Q: What does scalar-relativistic r2SCAN give for the isolated neutral P–Te diatomic system (lowest electronic state identified)?
A: The E_HOMO at R = 2 Å is -4.36 eV and the E_HOMO at R = 2.2 Å is -4.78 eV.

Task: estimate the PBEsol ΔSCF on r2SCAN+rVV10 geometries result for a surface O atom (bonded to Si, and to Hf of the adsorbate; 0.4 Å below the adsorbate-free surface's top heavy atom) beside the adsorbed product of the step Hf-O-H* + ZnEt2 → Hf-O-ZnEt* + C2H6 (earlier: HfCl4 binds at O-H and loses Cl as HCl, then H2O replaces the grafted group's Cl with OH, releasing HCl (three times)) on α-cristobalite SiO2(101) with 4.9 single silanols per nm² (coverage 0.61 per nm²) (remark: its lab check passed, but had no case like this; the product may have lower forms).
Answer: BE(O 1s) relative to E_vac of the surface prior to adsorption (single-line experimental calibration) 537.23 eV and O 1s chemical shift referenced to the substrate's own O 1s line -0.71 eV

Task: estimate the r2SCAN-D4//ωB97X-D3(BJ) result for the gas-phase dissociative ionization e⁻ + GaMe3(C2H4) → GaMe2(C2H4) + CH3⁺ + 2 e⁻ (remark: not checked against measurements).
Answer: thermochemical threshold at 0 K 12.53 eV

Task: estimate the r2SCAN+rVV10//rev-vdW-DF2 result for Mo(PF3)6 on β-Mo2N(001) with both Mo and N atoms in the terminating layer (remark: the same calculation in rev-vdW-DF2 missed its lab check on binding energies).
Answer: ΔG_ads (harmonic approximation, 200 °C, 10 Pa) 0.52 eV, ΔG_ads (harmonic approximation, 300 °C, 10 Pa) 0.80 eV and ΔG_ads (harmonic approximation, 400 °C, 10 Pa) 1.09 eV

Task: estimate the r²SCAN result for Mo-terminated A15 Mo3Al(110) with a flat, clean surface (cut with its top layer 0.87 Å above the next (Mo) layer, termination variant 1, primitive surface cell) (remark: not checked against measurements).
Answer: interband share of electron reflection 0.41

Q: What does DD-RSH-CAM give for B on the O site in HfO2 (hafnium dioxide) (Pca21) (lattice site of multiplicity 4 and Wyckoff letter a, bonded to 3 Hf and 1 O, bond lengths averaging 2.21 Å)?
A: The shortest B–O bond length, q = +5 is 1.44 Å, the B displacement from the ideal lattice site, charge state +5 is 1.66 Å, the shortest B–O bond length, q = +3 is 1.49 Å, the B displacement from the ideal lattice site, charge state +3 is 1.27 Å, the shortest B–O bond length, q = +2 is 1.47 Å and the B displacement from the ideal lattice site, charge state +2 is 1.34 Å.

Task: estimate the HSE06 (relaxed in HSE06) result for O interstitial in amorphous InGaZnO4 (at a site where it rests at charge 0 as a peroxide ion, with O bonded to Ga at 1.84 Å, In at 2.18 Å, and O bonded to Zn at 1.98 Å, Zn at 2.02 Å, Fermi level at the conduction band minimum, against ½O2) (remark: a learned potential made the glass; not checked against measurements, and a related check on crystals missed; one site in one model).
Answer: ΔEf (charge 0) 1.03 eV, ΔEf (charge -1) 0.35 eV and ΔEf (charge -2) -1.01 eV

Task: estimate the transition-state theory on optB88-vdW//r2SCAN+rVV10 result for the reaction OH* + BuSH → SBu* + H2O (BuSH = butanethiol) on hydroxylated monoclinic ZrO2(-111) with 4.5 bridging OH nm⁻² (1.33 nm² supercell, gas pressure 10 Pa) (remark: not checked against measurements).
Answer: Arrhenius activation energy of the gaseous product's desorption step, 250 °C 0.99 eV and log10 of the desorption rate constant of the gaseous product in s⁻¹ at 250 °C 6.9

Task: estimate the r2SCAN (VASP) result for Zn_Ru at the ISF on the (111) plane in Ru (ruthenium metal) (Fm-3m).
Answer: net atomic charge of Zn from Bader analysis, site nearest the fault plane 0.3 e, distance from Zn on the site closest to the fault plane to its nearest Ru neighbor 2.683 Å, off-center displacement of Zn at the site closest to the fault plane 0.06 Å, QTAIM charge of Zn at a site remote from the fault 0.3 e, d_min(Zn–Ru) far from the fault 2.717 Å and off-site shift Δr(Zn) at a site remote from the fault 0.00 Å

Q: What does BEEF-vdW on rescaled rev-vdW-DF2 geometries give for I substituting for one Mo atom at a depth of 3.1 Å in Si-terminated tetragonal MoSi2(112) (remark: the same calculation in rev-vdW-DF2 missed its lab check on pure metals; metastable, as a structure with a displaced host atom lies over 1 eV lower)?
A: The I_Mo defect formation energy with chemical potentials fixed by gas-phase HI minus ½ H2 for I and the elemental solid for Mo is 6.96 eV.

Task: estimate the r²SCAN result for cleavage on the (100) plane of TiC (Fm-3m) (remark: this method missed its lab check; leaves out plastic flow and lattice trapping).
Answer: critical mode-I stress intensity factor from the Griffith criterion 1.32 MPa m^0.5

Task: estimate the transition-state theory on PBE0-D3(BJ) result for the gas-phase reaction TeH(NCO) → Te + HNCO (remark: not checked against measurements; the products need a change of spin).
Answer: log10 k∞ (s⁻¹) at 200 °C -4.9, log10 k∞ (s⁻¹) at 300 °C -1.7 and log10 k∞ (s⁻¹) at 400 °C 0.6

Q: What does r2SCAN+rVV10 give for a Cl atom (in Cl4Ta; bonded to Ta, and to 2 Ru of the surface) of reacted TaCl5 (split into Cl4Ta (on Al and Ru) and Cl (on Al and Ru)) on bare RuAl(110) (coverage 1.00 per nm²) (remark: other products may be lower)?
A: The d(Cl–Ta) is 2.65 Å, the minimum Cl–Ru bond distance to the substrate is 2.50 Å, the longest Cl–Ru bond length to the surface is 2.65 Å and the z coordinate relative to the highest non-hydrogen atom of the slab without adsorbate is 2.3 Å.

Q: What does r2SCAN+rVV10 give for a single Ta atom adsorbed on a free-standing 1H-MoS2 monolayer containing one substitutional Nb at one Mo site (activated state for permeation through the membrane)?
A: The shortest Ta-Nb distance is 2.85 Å and the E_def of the sheet is 7.60 eV.

Q: What does r²SCAN give for AlN with dual cation substitution by Mg (4.17%) and Si (4.17%) in the layered-hexagonal (h-BN-type) phase, layers held planar (cell and ions relaxed to zero stress, single Al44Mg2Si2N48 SQS cell) (remark: not checked against measurements)?
A: The relative energy (wurtzite phase = 0) is 234.4 meV per formula unit.

Q: What does r2SCAN+rVV10 give for a ferroelectric Pca2_1 Hf0.5Zr0.5O2(001) film sandwiched between Hf(0001) electrodes under short-circuit conditions (8 cation layers, ordered alloy, hcp Hf strained to match the film, abrupt interfaces, single domain, polarization referenced to cubic fluorite) (remark: this method missed its lab check; the electrode is strained by up to 5.1%; includes any change in the interface's bonding)?
A: The change in electron barrier height on polarisation reversal (pointing away from the electrode minus towards it) is -0.39 eV, the n-type Schottky barrier shift for P away from the electrode relative to P toward it, rescaled to a thick ferroelectric layer is -0.35 eV and the effective screening length is -0.028 Å.

Task: estimate the ωB97X-D3(BJ) result for the post-reaction complex of the ligand exchange SiH2I2 + Al(C2H5)3 → SiHI2CH2CH3 + AlH(C2H5)2 in the gas phase (singlet state).
Answer: Si–H separation for the bond that undergoes scission in the reaction 2.96 Å, Mayer bond order for the silicon–hydrogen bond that undergoes cleavage in the reaction 0.04, Al–C separation for the bond that undergoes scission in the reaction 3.86 Å, Mayer bond order for the aluminum–carbon bond that undergoes cleavage in the reaction 0.00, Si–C distance (bond formed in the reaction) 1.85 Å and bond order (Mayer) of the Si–C bond formed on going from reactants to products 1.11

Q: What does r²SCAN give for interstitial Mn in ZrN (Fm-3m) (remark: not checked against measurements)?
A: The solution energy of Mn relative to bulk Mn is 7.14 eV.

Task: estimate the r2SCAN on HSE06 geometries result for a vacancy of Y in cubic Y2O3 (Ia-3) (charge -2, spin 1/2, on the Y site with 6 O at a mean 2.28 Å, about C1 symmetry, nucleus: Y with 6 O at 2.11 to 2.41 Å, 2.41 Å from the atom with the most spin) (remark: this charge is never the stable one).
Answer: Voronoi spin population of the atom -0.007 electrons

Q: What does RPBE//r2SCAN+rVV10 give for the etch step (*N)3Si(NH2) + HF(g) → (*N)3SiF + NH3(g) (HF replacing NH2) on β-Si3N4(10-10) with 4.5 NH2 and 4.5 NH per nm² (1.32 nm² cell) (remark: r2SCAN+rVV10 missed its lab check on barriers; a higher saddle may lie on the way; the saddle covers only a later part of the step; the saddle covers only part of the step)?
A: The Ea,rev (from adsorbed products) is 1.89 eV.

Q: What does scalar-relativistic r2SCAN give for the isolated neutral Al–Fe diatomic system (lowest electronic state found, classical scattering, repulsive part of the potential, Al projectile on a stationary Fe target, lab-frame energy) (remark: not checked against measurements)?
A: The Sn at 148 eV is 187 eV Å², the Sn at 445 eV is 333 eV Å², the Sn at 1483 eV is 520 eV Å² and the Sn at 4449 eV is 712 eV Å².

Task: estimate the ωB97M-V//ωB97X-D3(BJ) result for the gas-phase DI channel e⁻ + InH3(C2H4) → 2e⁻ + InH2(C2H4)⁺ + H (remark: not checked against measurements).
Answer: thermochemical threshold at 0 K 9.11 eV

Q: What does r²SCAN give for W on the Al sublattice at the Σ5 (210)[001] symmetric tilt GB of Cu3Au-type Al3Sc (segregation site: most open Al, boundary area per solute atom = 1.12 nm²) (remark: not checked against measurements)?
A: The E_seg vs. substitutional solute in bulk Al3Sc (E_seg < 0: segregation favored) is -0.47 eV.

Q: What does PBE0-D3(BJ) give for gaseous LaCp2(OtBu)?
A: The shortest La-C bond in the coordination sphere of the central atom is 2.816 Å, the upper end of the range of central La to ligand C distances is 2.836 Å, the central-atom-to-ligand La-O distance is 2.127 Å, the intrinsic atomic orbital (IAO) charge of the central La atom is 1.20 e and the Bader partial charge on the La centre is 1.99 e.